Calculated properties

r2SCAN meta-GGA predicts that CoMoTi6 (I4/mmm) has a stiffness coefficient c11 of 178 GPa, a stiffness coefficient c12 of 121 GPa, a stiffness coefficient c13 of 89.6 GPa, a stiffness coefficient c33 of 152 GPa, a stiffness coefficient c44 of 51.2 GPa and a stiffness coefficient c66 of 72.7 GPa. r2SCAN meta-GGA gives Al2SiSr2 (C2/m) an aluminum 3p occupation number per atom of 2.7, a centroid of the occupied Al 3p PDOS (E_F = 0) of -2.15 eV, a silicon 3p occupation number per atom of 3.5 and a centroid of the occupied Si 3p PDOS (E_F = 0) of -2.73 eV. r2SCAN+rVV10 shifted to the HSE06 gap predicts that CuKSe3Th (Cmcm) has an a-axis refractive index at 589 nm of 2.70, a n_b(589 nm) of 2.44 and a n_c(589 nm) of 2.72. r2SCAN meta-GGA gives AlGaMn2 (Pmmm) a stiffness coefficient c44 of 103 GPa, a stiffness coefficient c55 of 71.3 GPa and a stiffness coefficient c66 of 105 GPa. r2SCAN meta-GGA predicts that Al5InSr5 (P-6m2) has a bandwidth of hyperbolic dispersion of 0.00 eV and an interband ε_2 averaged over 800–2500 nm of 30. r2SCAN meta-GGA predicts that OSc3Sn (P4/mbm) has a volume-specific absorption cross-section σ_abs/V of a small sphere in H₂O (400–700 nm) of 17 μm²/μm³ and a volume-specific absorption cross-section σ_abs/V of a small sphere in H₂O (700–1350 nm) of 8.0 μm²/μm³. r2SCAN meta-GGA gives F7NaTl2 (R-3m) a mean Na Bader volume of 8.4 Å^3, a mean Tl Bader volume of 14.2 Å^3 and a mean F Bader volume of 14.3 Å^3. r2SCAN+rVV10 predicts that ClCuHgS (Pmma) has a density ρ of 6.23 g cm⁻³. In the lab, ClCuHgS (orthorhombic) shows a density of 6.16 g/cm³ (298 K, experimental density). r2SCAN meta-GGA predicts that beta-Cu2V2O7 (C2/c) has an electron band mass of 3.60 m0. r2SCAN+U predicts that B2Ba2Fe2MgO18P4 (P1) has a m*_DOS (electrons) of 16 m0, an effective DOS N_c (T = 300 K) of 1.7e+21 per cm³, a spacing of the two lowest conduction bands in the spin channel of the CBM of 0.49 eV, an absolute energy difference between the majority- and minority-spin conduction band edges of 0.43 eV, a m*_DOS,h of 13 m0 and an effective valence band density of states (300 K) of 1.1e+21 per cm³. r2SCAN meta-GGA gives 57Fe Mössbauer spectroscopy of Fe2PaSc2 (Immm) a Fe Mössbauer shift δ (w.r.t. alpha-Fe) of -0.36 mm/s, a quadrupole splitting ΔE_Q of Fe of 0.55 mm/s, an EFG V_zz (Fe) of 3.17 ×10²¹ V/m² and an electric field gradient asymmetry η at the iron nucleus of 0.49. r2SCAN meta-GGA gives Au8Cu2Mg (C2/m) a volume-specific absorption cross-section σ_abs/V of a small sphere in H₂O (400–700 nm) of 30 μm²/μm³ and a volume-specific absorption cross-section σ_abs/V of a small sphere in H₂O (700–1350 nm) of 1.6 μm²/μm³. r2SCAN meta-GGA gives EuNi2 (Fd-3m) a europium 5d occupation number per atom of 2.1, a centroid of the occupied Eu 5d PDOS (E_F = 0) of -2.65 eV, a europium 4f occupation number per atom of 6.8, a centroid of the occupied Eu 4f PDOS (E_F = 0) of -0.39 eV, a nickel 3d occupation number per atom of 8.8 and a centroid of the occupied Ni 3d PDOS (E_F = 0) of -1.81 eV. r2SCAN+rVV10 gives C12H11N3O5 (P21) a stiffness coefficient c11 of 28.0 GPa, a stiffness coefficient c12 of 14.8 GPa, a stiffness coefficient c13 of 15.4 GPa, a stiffness coefficient c22 of 15.4 GPa, a stiffness coefficient c23 of 11.7 GPa and a stiffness coefficient c33 of 23.7 GPa. r2SCAN+U+rVV10 gives BiCl6KV (P-31c) an electron band mass of 5.50 m0. r2SCAN meta-GGA gives CaS3Ti (P1) an electron band mass of 1.20 m0. r2SCAN meta-GGA gives NbTi9Zn2 (P4/mmm) an EFG V_zz (Nb) of -5.60 ×10²¹ V/m², an electric field gradient asymmetry η at the niobium nucleus of 0.00, an unsigned quadrupole coupling constant (QCC) of Nb of 43.3 MHz, a position of the highest-frequency peak in the niobium NQR spectrum of 7.22 MHz, an EFG V_zz (Zn) of 0.90 ×10²¹ V/m² and an electric field gradient asymmetry η at the zinc nucleus of 0.00. r2SCAN meta-GGA predicts that LaPd4Sr (F-43m) has a reflectance at a wavelength of 450 nm of 43 %, a reflectance at a wavelength of 550 nm of 50 %, a reflectance at a wavelength of 633 nm of 58 % and a reflectance at a wavelength of 650 nm of 56 %. r2SCAN meta-GGA gives Au3Ba2Sn (Imm2) an imaginary part of the interband dielectric function at 3 eV of 6.7 and an imaginary part of the interband dielectric function at 5 eV of 6.6. r2SCAN+rVV10 predicts that BO3Sb (P-1) has an antimony 5s occupation number per atom of 1.6, a Sb 5s-band center vs. VBM (occupied states) of -6.54 eV, an antimony 5p occupation number per atom of 1.5, a Sb 5p-band center vs. VBM (occupied states) of -4.45 eV, a boron 2p occupation number per atom of 1.0 and a B 2p-band center vs. VBM (occupied states) of -5.65 eV. r2SCAN meta-GGA predicts that CLaMo2Si2Y (Cm) (remark: metallic, and in good metals electrons carry most of the heat) has a B/G of 1.94, a longitudinal wave speed c_L of 5.97 km s⁻¹, a transverse speed of sound of 3.30 km s⁻¹, a mean acoustic wave velocity of 3.67 km s⁻¹, a Debye temperature (Θ_D) of 413 K and a minimum lattice thermal conductivity κ_min of 1.0 W/(m·K). r2SCAN meta-GGA predicts that BaCu3 (R-3m) has an elastic shear modulus of 21.8 GPa, a Young modulus of 57.9 GPa, a Poisson ratio of 0.33, a density ρ of 6.38 g cm⁻³, a bulk modulus of elasticity of 55.2 GPa and an elastic anisotropy (universal index) of 3.0. r2SCAN meta-GGA gives Y6As3P2S (C2/m) an imaginary part of the interband dielectric function at 0.5 eV of 0.70, an imaginary part of the interband dielectric function at 0.75 eV of 0.24, an imaginary part of the interband dielectric function at 1 eV of 0.22, an imaginary part of the interband dielectric function at 1.25 eV of 0.26, an imaginary part of the interband dielectric function at 1.5 eV of 2.1 and an imaginary part of the interband dielectric function at 2 eV of 7.3. r2SCAN meta-GGA predicts that SrAl (Pmmn) has a product of resistivity and electron mean free path along the least favourable axis of 78.1 ×10⁻¹⁶ Ω m² and a current spin polarization of 12 %.